Simulation summary

As31In31MnSe (No. 160) | r2SCAN+rVV10 | shear modulus: 28 GPa | Young's modulus of elasticity: 72 GPa
C3INb6P2S (No. 160) | r2SCAN+D3 | density: 6.88 g/cc | formation energy with respect to competing phases: 89 meV per atom | electronic DOS g(EF): 0.30 per eV per atom
lutetium bismuth oxide (Lu3Bi5O12) (No. 217), (100) slab | r2SCAN | surface energy: 0.92 J m-2
Mg4SeTe3 (No. 121) | r2SCAN+rVV10 | shear modulus: 14 GPa | Young's modulus of elasticity: 38 GPa
V3O (P42/mnm), (112) surface | r2SCAN | surface energy: 2.17 J m-2
strontium copper gallium phosphide (Sr2CuGa2P3) (No. 187), elements: metals | r2SCAN | formation energy of the most stable exchange antisite pair: 1.02 eV
Pt8Al (C2/m), (100) surface | r2SCAN | surface energy: 1.97 J m-2
BBe4C3NSi3 (No. 160), H at an interstitial site | the study of a defect (r2SCAN, against HSE06's band edges) | ΔHf of the defect at EF = E_VBM + Eg/2 in its most favorable growth limit: 2.18 eV
Sn2Ge2Te2SeS (Pmc21) | optB86b-vdW | density: 5.78 g/cc | formation energy with respect to competing phases: 25 meV per atom
HfZn (Cmcm), (110) surface | PBEsol | electron work function: 3.14 eV
Cl2FGa (No. 176) | optB86b-vdW | cell volume per atom: 26.8 A^3/atom
Al12CoIr2La12Ni9 (No. 6), (10-1) slab | r2SCAN (remark: on the La3CoNi2 side of (10−1), next to Co and La) | r2SCAN energy of CH4 fragments coadsorbed on neighboring sites: -0.91 eV
cesium palladium tin telluride (CsPd10Sn2Te4) (No. 123) | r2SCAN+rVV10 | density: 8.00 g/cc | formation energy with respect to competing phases: 19 meV per atom | cohesive energy of the solid: 4.19 eV/atom | electronic DOS g(EF): 0.44 per eV per atom
W5Mo7 (P2/m) | r2SCAN | net spin moment: 0.00 Bohr magnetons per atom
zirconium telluride (ZrTe) (No. 166) | r2SCAN | density: 6.94 g/cc | cohesive energy of the solid: 4.88 eV/atom | electronic DOS g(EF): 0.283 per eV per atom
As8FeNi7VZr7 (No. 6) | PBEsol | shear modulus: 80 GPa | Young's modulus of elasticity: 208 GPa
La3Ta3N8 (Pc) | r2SCAN | formation energy with respect to competing phases: -54 meV per atom
K2Pt8Ge (Amm2) | PBEsol | ΔEf: -0.10 eV/atom
scandium oxide (Sc5O7) (No. 12), (20-3) slab | r2SCAN+rVV10 | surface energy: 1.49 J m-2
Ti3ON (R3c) | r2SCAN+rVV10 | net spin moment: 0.00 Bohr magnetons per atom
cadmium beryllium telluride (CdBeTe2) (No. 115), H at an interstitial site | r2SCAN, against HSE06's band edges | depth of the donor charge transition level from the CBM: 1.64 eV | acceptor charge transition level referenced to the VBM: 0.61 eV | energy separation between the deepest defect level and the nearest band edge: 0.61 eV | formation energy of H_i⁺ at the VBM relative to H2 gas: 1.29 eV
intermetallic Ca2Pd2Ga (No. 71) | r2SCAN | shear modulus: 30 GPa | Young's modulus of elasticity: 78 GPa
iron cobalt silicide (FeCoSi2) (No. 4), (010) slab | r2SCAN | surface energy: 2.15 J m-2
calcium molybdenum oxide (Ca3MoO6) (No. 148), (11-20) slab | r2SCAN | surface energy: 0.95 J m-2